When HfTa<sub>2</sub>C (Amm2, No. 38) is calculated with BEEF-vdW (remark: doubtful: it includes the strain energy of another functional's geometry), the energy relative to the Cmmm order with 67% unlike pairs is 135.7 meV/atom.